Computed values

| Formula | Space group | Case | Functional | Remark | Result | observed |
|---|---|---|---|---|---|---|
| lead sulphide (PbS) | No. 63 | - | rVV10 | - | hole mass (harmonic mean over directions) 0.215 m_e | PbS (Fm-3m): hole mass = 0.1 m_e |
| InAl4P2Sb3 | No. 44 | - | WC | - | hole mass (harmonic mean over directions) 0.194 m_e | - |
| HgMg2S2Te | No. 8 | - | TASK | doubtful | hole mass (harmonic mean over directions) 0.736 m_e | - |
| Bi2Mg2SrO8 | No. 148 | - | mBEEF | - | hole mass (harmonic mean over directions) 2.974 m_e | - |
| ZrYNO2 | No. 24 | under 12 GPa | r²SCAN | - | hole mass (harmonic mean over directions) 1.072 m_e | - |
| Zn2HgTe3 | No. 9 | - | r²SCAN | - | hole mass (harmonic mean over directions) 0.162 m_e | - |
| MgBa2N6C6O6 | No. 148 | - | GGA-PBEsol | doubtful | hole mass (harmonic mean over directions) 4.905 m_e | - |
| SC16 aluminium arsenide | - | - | GGA-PBEsol | - | hole mass (harmonic mean over directions) 0.111 m_e; shear modulus (Hill average) 42.34 GPa; Young's modulus (Hill average) 106.1 GPa; elastic constant C11 124.9 GPa; elastic constant C12 45.11 GPa | AlAs (F-43m): shear modulus = 44 GPa, Young's modulus = 116 GPa |
| InGa4P2As3 | Imm2 | -2% uniaxial strain along [010] | r²SCAN | - | hole mass (harmonic mean over directions) 0.311 m_e | - |
| C3H5N3O8 | Cmc21 | at 2 GPa | HISS | doubtful | hole mass (harmonic mean over directions) 3.857 m_e | - |
| BaSCl | No. 12 | - | HSE | doubtful | hole mass (harmonic mean over directions) 3.075 m_e | - |
| Al2TaNbO8 | Cm | -1% biaxial strain in the (100) plane | GGA-PBEsol | - | hole mass (harmonic mean over directions) 2.823 m_e; energy relative to the unstrained cell 2.722 meV/atom; mean in-plane stress, positive in tension -3.472 GPa | - |